Calculated properties

When YScO3 in P63cm is calculated with r²SCAN (remark: signs depend on the cell's orientation), the Pockels tensor component r$_{33}$ is -1.67 pm/V, the Pockels tensor component r$_{13}$ is 0.56 pm/V and the Pockels tensor component r$_{51}$ is 0.44 pm/V.